Q: What does r2SCAN give for Ti2ZnGe3 [No. 38]?
A: The ħω_p (intraband, unscreened) is 4.03 eV, the smallest principal value of unscreened ħω_p is 3.20 eV, the lowest plasmon energy ħω_pl is 17.77 eV, the fraction of incident sunlight absorbed by an opaque specimen is 45 %, the T_vis of a 10 nm film is 19 % and the width of the hyperbolic region is 0.00 eV.

Task: estimate the r2SCAN result for Nb6CrRu [No. 139].
Answer: nearest-neighbour Nb–Cr distance 2.74 Å, nearest-neighbour Nb–Ru distance 2.74 Å and smallest niobium–niobium separation d_min 2.80 Å

Task: estimate the r2SCAN result for Ba2PdAu [Fm-3m].
Answer: nearest-neighbour Ba–Au distance 3.40 Å and nearest-neighbour Ba–Pd distance 3.40 Å

Q: What does r2SCAN give for Ni7RhPt2 [P-1]?
A: The magnetic moment per atom is 0.7 Bohr magnetons per atom.